With r2SCAN, we obtain for the (110) surface of CaPdBi (F-43m) (7.1 Å film) an electronic DOS in a window of about ±0.2 eV centered on the Fermi energy of 0.804 states/eV per atom.
With PBEsol+DMFT, we obtain for a film, in (101) orientation, of La₃Ta₂N₆ (t ≈ 12 Å, outermost Ta atoms replaced with Cr) a calculated E_g of 0.00 eV.
Experimentally, CoPt3 (Pm-3m) has an ordered moment of 1.64 μB (Cu3Au type, for Co, atomically ordered). Calculations on CoPt3 (Pm-3m) with r2SCAN+rVV10 yield an electronic DOS in a window of about ±0.4 eV centered on the Fermi energy of 0.787 states/eV per atom, a DOS spin polarization near E_F of -18.87 % and a largest atomic spin magnetic moment of 2.257 μB.
Calculations on Y3IrCuNiAl3 (P-6) with LDA (remark: doubtful: it includes the strain energy of another functional's geometry) yield an Y₃IrNi₂Al₃–Y₃IrCu₂Al₃ mixing energy (P6̄2m endmembers as reference) of -3.726 meV/atom.